Calculated properties

A surface Hf atom (bonded to 6 O, and to N of the adsorbate; 0.8 Å below the adsorbate-free surface's top heavy atom; one of 2 alike) beside intact adsorbed Hf(NEtMe)4 on clean m-HfO2(-111) (coverage 0.76 per nm²) was studied in PBEsol ΔSCF on r2SCAN+rVV10 geometries (remark: its lab check passed, but had no case like this; less sure for a transition metal in a compound), where its Hf 4f7/2 binding energy shift relative to the substrate peak equals -0.24 eV. A Hf atom (in Cl3H2Hf2O3; bonded to 3 O, and to 2 O of the surface) of the adsorbed product of the step Hf-O-H* + HfCl4 → Hf-O-HfCl3* + HCl (earlier: HfCl4 binds at O-H and loses Cl as HCl, then H2O replaces the grafted group's Cl with OH, releasing HCl (three times)) on α-cristobalite SiO2(101) slab with single (Q3) silanols at a coverage of 4.9 nm⁻² (coverage 0.61 per nm²) was studied in HSE06 ΔSCF on r2SCAN+rVV10 geometries (remark: not checked against measurements; the product may have lower forms; less sure for a transition metal in a compound), where its shift in Hf 4f7/2 core ionisation energy relative to hafnium attached to 4 Cl in HfCl4 gas equals -1.15 eV.